Calculated properties

HSE06 on r2SCAN geometries predicts that a Ga atom (neighbours O at 1.81, 1.85 and 1.87 Å; nearest metal Ga at 3.10 Å; 1.8 Å from the defect) with the most spin in its sphere at an O vacancy (charge +1; the missing O was bonded to 1 In, 1 Ga and 2 Zn; nearest metals Ga at 1.8 Å, Zn at 2.1 Å, Zn at 2.1 Å, In at 2.7 Å and In at 3.2 Å) in amorphous InGaZnO4 (remark: not checked against measurements; a learned potential made the glass; this method's Ga and In couplings were 30 to 70% too small in two measured radicals; the isotropic part lacks core polarization; this form is never the stable one in HSE06) has an isotropic ⁶⁹Ga hyperfine interaction A_iso of 1239 MHz, a smallest-magnitude principal value of the ⁶⁹Ga hyperfine tensor of 1181 MHz, an intermediate-magnitude principal value of the ⁶⁹Ga hyperfine tensor of 1184 MHz and a largest-magnitude ⁶⁹Ga A-tensor principal component of 1351 MHz.
r²SCAN gives the metal with the most spin at interstitial H (charge 0; with a neutral H atom or a hole on O) in amorphous Ga2O3 (remark: not checked against measurements; a learned potential made the glass; this method's Ga and In couplings were 30 to 70% too small in two measured radicals; the isotropic part lacks core polarization; such forms are almost never the stable ones; some sites aren't minima in HSE06; some sites ionize in HSE06) an isotropic ⁶⁹Ga hyperfine coupling (mean over 7 sites where that is Ga) of -54.0 MHz, an isotropic ⁶⁹Ga hyperfine coupling (lowest of 7 sites where that is Ga) of -198 MHz, an isotropic ⁶⁹Ga hyperfine coupling (highest of 7 sites where that is Ga) of 147 MHz and a scatter (1σ) of the isotropic ⁶⁹Ga hyperfine coupling (over 7 sites where that is Ga) of 120 MHz.
r²SCAN predicts that a Ga atom (neighbours O at 1.90, 1.92, 1.95, 1.96 and 2.09 Å; nearest metal Ga at 2.80 Å; 2.12 Å from the defect) at an O vacancy (charge +1; the missing O was bonded to 3 Ga and 1 Zn; nearest metals Ga at 1.7 Å, Ga at 2.1 Å, Ga at 2.1 Å, Zn at 2.7 Å and Ga at 3.5 Å) in a-GaZnO (Ga:Zn = 5:1) (remark: not checked against measurements; a learned potential made the glass; this method's Ga and In couplings were 30 to 70% too small in two measured radicals; the isotropic part lacks core polarization; this form is never the stable one in HSE06) has an isotropic ⁶⁹Ga hyperfine interaction A_iso of 44.7 MHz, a smallest-magnitude principal value of the ⁶⁹Ga hyperfine tensor of 37.3 MHz, an intermediate-magnitude principal value of the ⁶⁹Ga hyperfine tensor of 38.4 MHz and a largest-magnitude ⁶⁹Ga A-tensor principal component of 58.3 MHz.